* tetragonal Ru-Ir compound RuIr2 (I4/mmm, #139): r²SCAN ε′(633 nm) -24, imaginary permittivity ε″ at 633 nm 41